Simulation summary

r²SCAN+rVV10 predicts that Ag1 Bi5 Se8 in F-43m, cubic has a bulk modulus of 51 GPa.